Calculated properties

With r2SCAN, we obtain for Sr₂IrPd₃Sn₄ (space group P4̄m2) a spectral extent of optical hyperbolicity of 0.00 eV and a mean imaginary part of the interband dielectric function from 800 to 2500 nm of 36. With r2SCAN+rVV10, we obtain for Ba₂ZnHfSe₅ (space group Cmc2₁) a stiffness matrix element C11 of 101 GPa, a stiffness matrix element C12 of 26.5 GPa, a stiffness matrix element C13 of 33.1 GPa, a stiffness matrix element C22 of 57.5 GPa, a stiffness matrix element C23 of 33.5 GPa and a stiffness matrix element C33 of 66.4 GPa. Calculations on PbNi₃(P₂O₇)₂ (space group P2₁/c) with r2SCAN+U yield a me*[010] of 25 m₀ and an effective mass of electrons along the crystallographic a axis of 40 m₀. Calculations on TbPt₂In (space group P6₃/mmc) with r2SCAN yield an average volume per atom of 20.2 Å³/atom. Calculations on Zr2PtZn (space group Amm2) with r2SCAN yield a ρ × λ (worst axis) of 15.3 ×10⁻¹⁶ Ω m². With r2SCAN+rVV10 shifted to the HSE06 gap, we obtain for Fr₃OI (space group P6₃/mmc) a calculated E_onset − Eg of 0.22 eV, a threshold energy for direct absorption of 10 per micrometer of 4.02 eV, an absorption coefficient at 589 nm from direct transitions of 0.00 per μm and a maximum theoretical PV efficiency for a 0.5-micrometer-thick absorber (direct absorption only) of 8.8 %. With r2SCAN, we obtain for Ag₃Zn₈ (space group C2/m) a C_abs/V of a small sphere in water (400–700 nm) of 9.3 μm²/μm³ and a C_abs/V of a small sphere in water (700–1350 nm) of 2.1 μm²/μm³. With r2SCAN, we obtain for VFeCoNi (space group Pmmm) an electric field gradient Vzz at Co of -1.04 ×10²¹ V/m², an EFG asymmetry (Co) of 0.52, a Co quadrupolar coupling constant CQ (absolute value) of 10.6 MHz, a max. NQR freq. (Co) of 2.20 MHz, an electric field gradient Vzz at Ni of -1.88 ×10²¹ V/m² and an EFG asymmetry (Ni) of 0.18. With r2SCAN, we obtain for BaPtO3 (space group P63mc) an average Ba Bader charge of 1.65 e, an average Pt Bader charge of 1.44 e and an average O Bader charge of -1.03 e. Calculations on Ca₂Ru₅B₄ (space group Fmmm) with r2SCAN yield a plasma energy of 2.88 eV, an rms electron group velocity at EF of 2.88 ×10⁵ m/s, a product of electrical resistivity ρ and carrier mean free path λ of 18.5 ×10⁻¹⁶ Ω m², a smallest intraband plasma frequency of 1.73 eV, a ħω_p (max) of 3.60 eV and a resistivity–mean free path product along the best axis of 12.4 ×10⁻¹⁶ Ω m². Calculations on BaYAuSeS₂ (space group Cmcm) with r2SCAN+rVV10 yield an average Ba Bader charge of 1.48 e, an average Y Bader charge of 2.00 e, an average Au Bader charge of -0.17 e, an average Se Bader charge of -1.00 e and an average S Bader charge of -1.15 e. Calculations on K₃Tl₃VBr₈ (space group R3̄m) with r2SCAN+U+rVV10 yield a mean combined spin moment of each V atom and the polarization it induces of 3 Bohr magnetons. With r2SCAN, we obtain for PdCuZn (space group P2₁/m) an E_form of -0.29 eV atom⁻¹. With HSE06, we obtain for Fe2InI8 (space group Cm) a calculated smallest direct gap of 1.46 eV and a calculated electronic band gap Eg with SOC included of 1.30 eV. Calculations on Cs₂NaLuBi₂ (space group Ibam) with r2SCAN+rVV10 yield a band center ε_6s − E_VBM of occupied Bi states of -9.72 eV, a bismuth 6p occupation number per atom of 4.4 and a band center ε_6p − E_VBM of occupied Bi states of -1.07 eV. With r2SCAN, we obtain for Ba₁₆Pt₃Ag₅ (space group Cm) a Bader volume averaged over Ba sites of 48.6 Å³, a Bader volume averaged over Pt sites of 46.8 Å³ and a Bader volume averaged over Ag sites of 54.1 Å³.